AlSb (space group F4̄3m), (001)-plane biaxial strain: +2%
functional: PW91
harmonic average of the effective mass of holes over crystal directions: 0.155 m_0
experiment: unstrained AlSb (zincblende, F-43m): hole mass 0.4 m_e (300 K)

Sr₂ZrSnO₆ (space group I4/m), (110) biaxial strain, ε_∥ = +2%, ε_⊥ = 0
functional: PBE
remark: doubtful
harmonic average of the effective mass of holes over crystal directions: 2.096 m_0